Within HSE06 hybrid DFT, alpha-Sn (space group Fd-3m) (+2.4% biaxial strain in the (001) plane) (remark: doubtful) is found to have a calculated band gap of 0.36 eV. When unstrained Sn (α, Fd-3m) is measured, the band gap is 0.0 eV (0 K).

Within HSE06 hybrid DFT, MgTa2Ti (space group P4/mmm) is found to have an atomic volume of 18.5 A^3/atom.

Within HSE06 hybrid DFT, Sr6ZrO8 (space group Fm-3m) (at 4 GPa) is found to have a calculated band gap of 5.43 eV.

Cr3Si (space group Pm-3n) (-3% biaxial strain in the (111) plane) was studied in OFR2, where its average DOS within approximately ±0.2 eV of the Fermi level equals 0.640 states/eV per atom, its total energy per atom referenced to zero strain equals 35.60 meV per atom and its average in-plane stress (tensile positive) equals -18.00 GPa.

Ga2AlBAs4 (space group P-42m) was studied in GGA-PBEsol, where its bulk modulus B equals 82 GPa.

Rh2AgZn3 (space group P4/mmm) was studied in SOGGA11, where its atomic volume equals 15.0 A^3/atom.

LaY2LuO6 (space group P3m1) ((0001) in-plane biaxial strain of -1.5%) was studied in DSH+SOC, where its calculated band gap equals 6.66 eV.

GaAlNP (space group P-4m2) was studied in HSE06 hybrid DFT, where its E_f equals -0.53 eV atom⁻¹.